{"compound": "aqueous conversion of [TeO(C3H3O4)2(OH)3]⁻ (octahedral, singlet, ligand bound by 2 carboxyl O, protonated at carboxyl O ×2) to [Te(C3H2O4)(C3H3O4)(OH)4]⁻ (octahedral, singlet, ligand bound by 2 carboxyl O, protonated at carboxyl O)", "system": "balanced by liquid water; ligand, in any protonation state: malonate", "method": "ωB97M-V/SMD//B3LYP-D4 with no outer waters", "remark": "not checked against measurements", "standard Gibbs energy change at 25 °C [kJ/mol]": 11.6}
{"compound": "aqueous conversion of [Pb(C2H3O2)2(H2O)] (roughly square pyramidal, singlet, ligand bound by 4 carboxyl O) to [Pb(C2H3O2)2(H2O)2] (pentagonal pyramidal, singlet, ligand bound by 4 carboxyl O)", "system": "balanced by liquid water; ligand, in any protonation state: acetate", "method": "LC-ωPBE-D3(BJ)/SMD//B3LYP-D4 with no outer waters", "remark": "not checked against measurements", "standard Gibbs energy change at 25 °C [kJ/mol]": 15.5}
{"compound": "aqueous conversion of [Y(C2H4O7P2)(H2O)4]⁻ (capped trigonal prismatic, singlet, ligand bound by 3 phosphoryl O, protonated at alcohol O) to [Y(C2H5O7P2)(OH)(H2O)5]⁻ (square antiprismatic, singlet, ligand bound by 2 phosphoryl O, protonated at alcohol O and phosphoryl O)", "system": "balanced by liquid water; ligand, in any protonation state: 1-hydroxyethane-1,1-diphosphonate", "method": "PBE0-D3(BJ)/SMD//B3LYP-D4 with no outer waters", "remark": "not checked against measurements", "standard Gibbs energy change at 25 °C [kJ/mol]": 31.9}
{"compound": "the aqueous conversion of [Hg(C2O4)(OH)(H2O)]⁻ (distorted seesaw, singlet, ligand bound by 2 carboxyl O) to [Hg(C2O4)(OH)]⁻ (T-shaped, singlet, ligand bound by 2 carboxyl O)", "system": "balanced by liquid water; ligand, in any protonation state: oxalate", "method": "r²SCAN-D4/SMD//B3LYP-D4 with no outer waters", "remark": "not checked against measurements", "standard Gibbs energy change at 25 °C [kJ/mol]": -4.4}
{"compound": "aqueous conversion of [WF3(OH)2(H2O)]⁻ (octahedral, triplet) to [WOF3(H2O)2]⁻ (octahedral, singlet)", "system": "balanced with H2O(l)", "method": "LC-ωPBE-D3(BJ)/SMD//B3LYP-D4 with no outer waters", "remark": "not checked against measurements; a species may have a lower form", "standard Gibbs energy change at 25 °C [kJ/mol]": 76.1}
{"compound": "aqueous conversion of [Ba(C6H4O2)(OH)(H2O)6]⁻ (distorted capped square antiprismatic, singlet, ligand bound by 2 phenolic O) to [Ba(C6H4O2)(OH)(H2O)5]⁻ (dodecahedral, singlet, ligand bound by 2 phenolic O)", "system": "balanced by liquid water; ligand, in any protonation state: catecholate", "method": "r²SCAN-D4/SMD//B3LYP-D4 with no outer waters", "remark": "not checked against measurements", "standard Gibbs energy change at 25 °C [kJ/mol]": 0.7}
{"compound": "the aqueous conversion of [Zr(C2O4)2(OH)(H2O)3]⁻ (dodecahedral, singlet, ligand bound by 4 carboxyl O) to [Zr(C2O4)2(OH)(H2O)]⁻ (octahedral, singlet, ligand bound by 4 carboxyl O)", "system": "balanced by liquid water; ligand, in any protonation state: oxalate", "method": "PBE0-D3(BJ)/SMD//B3LYP-D4 with no outer waters", "remark": "not checked against measurements", "standard Gibbs energy change at 25 °C [kJ/mol]": -8.7}
{"compound": "aqueous conversion of [Sn(C2O4)2(H2O)2] (octahedral, singlet, ligand bound by 4 carboxyl O) to [Sn(C2O4)2(H2O)3] (pentagonal bipyramidal, singlet, ligand bound by 4 carboxyl O)", "system": "balanced by liquid water; ligand, in any protonation state: oxalate", "method": "LC-ωPBE-D3(BJ)/SMD//B3LYP-D4 with no outer waters", "remark": "not checked against measurements", "standard Gibbs energy change at 25 °C [kJ/mol]": 18.5}
{"compound": "aqueous conversion of [Fe(C10H12N2O8)]²⁻ (distorted octahedral, quintet, ligand bound by 2 amine N and 4 carboxyl O) to [Fe(C10H12N2O8)(H2O)]²⁻ (octahedral, quintet, ligand bound by 2 amine N and 3 carboxyl O)", "system": "balanced by liquid water; ligand, in any protonation state: ethylenediaminetetraacetate", "method": "LC-ωPBE-D3(BJ)/SMD//B3LYP-D4 with no outer waters", "remark": "not checked against measurements", "standard Gibbs energy change at 25 °C [kJ/mol]": 23.5}
{"compound": "aqueous conversion of [Sr(C2H4NO2)(OH)(H2O)6] (distorted dodecahedral, singlet, ligand bound by 1 carboxyl O) to [Sr(C2H4NO2)(OH)(H2O)4] (octahedral, singlet, ligand bound by 1 carboxyl O)", "system": "balanced by liquid water; ligand, in any protonation state: glycinate", "method": "r²SCAN-D4/SMD//B3LYP-D4 with no outer waters", "remark": "not checked against measurements", "standard Gibbs energy change at 25 °C [kJ/mol]": 13.7}
{"compound": "aqueous conversion of [ReO2(C6H6O7)(OH)(H2O)] (octahedral, singlet, ligand bound by 1 alcohol O and 1 carboxyl O, protonated at carboxyl O ×2) to [ReO3(C6H7O7)] (trigonal bipyramidal, singlet, ligand bound by 1 alcohol O and 1 carboxyl O, protonated at carboxyl O ×3)", "system": "balanced by liquid water; ligand, in any protonation state: citrate", "method": "ωB97M-V/SMD//B3LYP-D4 with 12 explicit outer waters and a learned potential's vibrations", "remark": "not checked against measurements; unsure by about 10 kJ/mol; a species may have a lower form", "standard Gibbs energy change at 25 °C [kJ/mol]": 15.0}
{"compound": "aqueous conversion of [Ni(H2PO4)3(H2O)3]⁻ (octahedral, triplet, ligand bound by 3 phosphoryl O, protonated at phosphoryl O ×6) to [Ni(H2PO4)3(H2O)2]⁻ (octahedral, triplet, ligand bound by 4 phosphoryl O, protonated at phosphoryl O ×6)", "system": "balanced by liquid water; ligand, in any protonation state: phosphate", "method": "r²SCAN-D4/SMD//B3LYP-D4 with no outer waters", "remark": "not checked against measurements", "standard Gibbs energy change at 25 °C [kJ/mol]": 14.3}
{"compound": "the aqueous conversion of [Zr(C7H5O3)(OH)3(H2O)2] (distorted octahedral, singlet, ligand bound by 1 carboxyl O, protonated at phenolic O) to [Zr(C7H4O3)(OH)2(H2O)2] (octahedral, singlet, ligand bound by 1 carboxyl O and 1 phenolic O)", "system": "balanced by liquid water; ligand, in any protonation state: salicylate", "method": "ωB97M-V/SMD//B3LYP-D4 with no outer waters", "remark": "not checked against measurements", "standard Gibbs energy change at 25 °C [kJ/mol]": -4.3}
{"compound": "aqueous conversion of [TiO(C2H3O2)2(OH)2]²⁻ (distorted octahedral, singlet, ligand bound by 3 carboxyl O) to [TiO(C2H3O2)2(OH)2(H2O)]²⁻ (octahedral, singlet, ligand bound by 2 carboxyl O)", "system": "balanced by liquid water; ligand, in any protonation state: acetate", "method": "PBE0-D3(BJ)/SMD//B3LYP-D4 with no outer waters", "remark": "not checked against measurements", "standard Gibbs energy change at 25 °C [kJ/mol]": 2.0}
{"compound": "aqueous conversion of [Zn(C6H12NO4)(H2O)2]⁺ (distorted octahedral, singlet, ligand bound by 2 alcohol OH, 1 amine N and 1 carboxyl O, protonated at coordinated alcohol O ×2) to [Zn(C6H12NO4)(H2O)3]⁺ (octahedral, singlet, ligand bound by 1 alcohol OH, 1 amine N and 1 carboxyl O, protonated at alcohol O and coordinated alcohol O)", "system": "balanced by liquid water; ligand, in any protonation state: bicinate", "method": "ωB97M-V/SMD//B3LYP-D4 with no outer waters", "remark": "not checked against measurements", "standard Gibbs energy change at 25 °C [kJ/mol]": 22.5}
{"compound": "aqueous conversion of [Zn(C2H4NO2)3]⁻ (distorted octahedral, singlet, ligand bound by 3 amine N and 3 carboxyl O) to [Zn(C2H4NO2)3(H2O)]⁻ (octahedral, singlet, ligand bound by 3 amine N and 2 carboxyl O)", "system": "balanced by liquid water; ligand, in any protonation state: glycinate", "method": "ωB97M-V/SMD//B3LYP-D4 with no outer waters", "remark": "not checked against measurements", "standard Gibbs energy change at 25 °C [kJ/mol]": 29.3}
{"compound": "aqueous conversion of [Ge(H2PO4)(OH)(H2O)] (trigonal pyramidal, singlet, ligand bound by 1 phosphoryl O, protonated at phosphoryl O ×2) to [Ge(HPO4)(H2O)] (trigonal pyramidal, singlet, ligand bound by 2 phosphoryl O, protonated at phosphoryl O)", "system": "balanced by liquid water; ligand, in any protonation state: phosphate", "method": "LC-ωPBE-D3(BJ)/SMD//B3LYP-D4 with no outer waters", "remark": "not checked against measurements", "standard Gibbs energy change at 25 °C [kJ/mol]": 25.0}
{"compound": "aqueous conversion of [Sr(C4H4O6)(H2O)6] (dodecahedral, singlet, ligand bound by 2 carboxyl O, protonated at alcohol O ×2) to [Sr(C4H4O6)(H2O)5] (dodecahedral, singlet, ligand bound by 2 alcohol OH and 1 carboxyl O, protonated at coordinated alcohol O ×2)", "system": "balanced by liquid water; ligand, in any protonation state: L-tartrate", "method": "ωB97M-V/SMD//B3LYP-D4 with no outer waters", "remark": "not checked against measurements", "standard Gibbs energy change at 25 °C [kJ/mol]": -6.2}
{"compound": "aqueous conversion of [Sc(C6H5O7)(H2O)4] (distorted pentagonal bipyramidal, singlet, ligand bound by 1 alcohol O and 2 carboxyl O, protonated at carboxyl O) to [Sc(C6H5O7)(H2O)3] (octahedral, singlet, ligand bound by 1 alcohol O and 2 carboxyl O, protonated at carboxyl O)", "system": "balanced by liquid water; ligand, in any protonation state: citrate", "method": "ωB97M-V/SMD//B3LYP-D4 with no outer waters", "remark": "not checked against measurements", "standard Gibbs energy change at 25 °C [kJ/mol]": 1.1}
{"compound": "aqueous conversion of [La(C2H7O7P2)(H2O)7]²⁺ (capped square antiprismatic, singlet, ligand bound by 2 phosphoryl O, protonated at alcohol O and phosphoryl O ×3) to [La(C2H7O7P2)(H2O)8]²⁺ (capped square antiprismatic, singlet, ligand bound by 1 phosphoryl O, protonated at alcohol O and phosphoryl O ×3)", "system": "balanced by liquid water; ligand, in any protonation state: 1-hydroxyethane-1,1-diphosphonate", "method": "LC-ωPBE-D3(BJ)/SMD//B3LYP-D4 with no outer waters", "remark": "not checked against measurements", "standard Gibbs energy change at 25 °C [kJ/mol]": 22.8}
{"compound": "the aqueous conversion of [Pb(C3H2O4)(OH)(H2O)4]⁻ (pentagonal pyramidal, singlet, ligand bound by 1 carboxyl O) to [Pb(C3H2O4)(OH)(H2O)]⁻ (seesaw, singlet, ligand bound by 2 carboxyl O)", "system": "balanced by liquid water; ligand, in any protonation state: malonate", "method": "ωB97M-V/SMD//B3LYP-D4 with 12 explicit outer waters and a learned potential's vibrations", "remark": "not checked against measurements; unsure by about 10 kJ/mol", "standard Gibbs energy change at 25 °C [kJ/mol]": 2.0}
{"compound": "aqueous conversion of [Cd(C2H3O2)2(H2O)3] (distorted octahedral, singlet, ligand bound by 3 carboxyl O) to [Cd(C2H3O2)2(H2O)4] (octahedral, singlet, ligand bound by 2 carboxyl O)", "system": "balanced by liquid water; ligand, in any protonation state: acetate", "method": "PBE0-D3(BJ)/SMD//B3LYP-D4 with no outer waters", "remark": "not checked against measurements", "standard Gibbs energy change at 25 °C [kJ/mol]": 8.4}
{"compound": "aqueous conversion of [Hf(C4H4O4)(OH)2(H2O)2] (octahedral, singlet, ligand bound by 2 carboxyl O) to [Hf(C4H4O4)(OH)2(H2O)3] (pentagonal bipyramidal, singlet, ligand bound by 2 carboxyl O)", "system": "balanced by liquid water; ligand, in any protonation state: succinate", "method": "r²SCAN-D4/SMD//B3LYP-D4 with no outer waters", "remark": "not checked against measurements", "standard Gibbs energy change at 25 °C [kJ/mol]": 17.5}
{"compound": "the aqueous conversion of [Cu(HO2)(H2O2)(O2)(H2O)] (square planar, triplet, ligand bound by 2 O and 1 OH, protonated at O ×2 and coordinated O) to [Cu(HO2)(H2O2)(O2)(H2O)] (square pyramidal, triplet, ligand bound by 3 O and 1 OH, protonated at O ×2 and coordinated O)", "system": "ligand, in any protonation state: peroxide", "method": "PBE0-D3(BJ)/SMD//B3LYP-D4 with no outer waters", "remark": "not checked against measurements; a ligand is largely a radical, so the oxidation state is only formal", "standard Gibbs energy change at 25 °C [kJ/mol]": -7.4}
{"compound": "aqueous conversion of [Co(C10H8N2)(H2O)4]²⁺ (octahedral, quartet, ligand bound by 2 ring N) to [Co(C10H8N2)(H2O)3]²⁺ (trigonal bipyramidal, quartet, ligand bound by 2 ring N)", "system": "balanced by liquid water; ligand, in any protonation state: 2,2′-bipyridine", "method": "LC-ωPBE-D3(BJ)/SMD//B3LYP-D4 with no outer waters", "remark": "not checked against measurements", "standard Gibbs energy change at 25 °C [kJ/mol]": 6.2}
{"compound": "the aqueous conversion of [Bi(NO3)(OH)(H2O)5]⁺ (distorted pentagonal bipyramidal, singlet, ligand bound by 1 O) to [Bi(NO3)(OH)(H2O)3]⁺ (square pyramidal, singlet, ligand bound by 1 O)", "system": "balanced by liquid water; ligand, in any protonation state: nitrate", "method": "PBE0-D3(BJ)/SMD//B3LYP-D4 with no outer waters", "remark": "not checked against measurements", "standard Gibbs energy change at 25 °C [kJ/mol]": -8.7}
{"compound": "aqueous conversion of [Sb(H2PO4)2(OH)(H2O)] (seesaw, singlet, ligand bound by 2 phosphoryl O, protonated at phosphoryl O ×4) to [Sb(H2PO4)2(OH)(H2O)2] (square pyramidal, singlet, ligand bound by 2 phosphoryl O, protonated at phosphoryl O ×4)", "system": "balanced by liquid water; ligand, in any protonation state: phosphate", "method": "r²SCAN-D4/SMD//B3LYP-D4 with no outer waters", "remark": "not checked against measurements", "standard Gibbs energy change at 25 °C [kJ/mol]": -0.7}
{"compound": "aqueous conversion of [TaOF2(OH)2(H2O)]⁻ (distorted octahedral, singlet) to [TaOF2(OH)2]⁻ (square pyramidal, singlet)", "system": "balanced with H2O(l)", "method": "ωB97M-V/SMD//B3LYP-D4 with no outer waters", "remark": "not checked against measurements", "standard Gibbs energy change at 25 °C [kJ/mol]": 8.5}
{"compound": "aqueous conversion of [Ce(NO3)(H2O)7]²⁺ (tricapped trigonal prismatic, doublet, ligand bound by 2 O) to [Ce(NO3)(H2O)7]²⁺ (square antiprismatic, doublet, ligand bound by 1 O)", "system": "ligand, in any protonation state: nitrate", "method": "ωB97M-V/SMD//B3LYP-D4 with 12 explicit outer waters and a learned potential's vibrations", "remark": "not checked against measurements; unsure by about 10 kJ/mol", "standard Gibbs energy change at 25 °C [kJ/mol]": 33.0}
{"compound": "the aqueous conversion of [NiBr2(H2O)4] (octahedral, triplet) to [NiBr2(H2O)3] (square pyramidal, triplet)", "system": "balanced by liquid water", "method": "LC-ωPBE-D3(BJ)/SMD//B3LYP-D4 with no outer waters", "remark": "not checked against measurements", "standard Gibbs energy change at 25 °C [kJ/mol]": 12.4}
{"compound": "aqueous conversion of [Sn(C2H7O7P2)(H2O)4]⁺ (roughly square pyramidal, singlet, ligand bound by 1 phosphoryl O, protonated at alcohol O and phosphoryl O ×3) to [Sn(C2H7O7P2)(H2O)3]⁺ (seesaw, singlet, ligand bound by 1 phosphoryl O, protonated at alcohol O and phosphoryl O ×3)", "system": "balanced by liquid water; ligand, in any protonation state: 1-hydroxyethane-1,1-diphosphonate", "method": "ωB97M-V/SMD//B3LYP-D4 with no outer waters", "remark": "not checked against measurements", "standard Gibbs energy change at 25 °C [kJ/mol]": -4.6}
{"compound": "aqueous conversion of [Fe(CN)2(H2O)4]⁺ (octahedral, doublet, ligand bound by 2 C) to [Fe(CN)2(H2O)4]⁺ (octahedral, sextet, ligand bound by 2 C)", "system": "ligand, in any protonation state: cyanide", "method": "PBE0-D3(BJ)/SMD//B3LYP-D4 with no outer waters", "remark": "not checked against measurements", "standard Gibbs energy change at 25 °C [kJ/mol]": -32.0}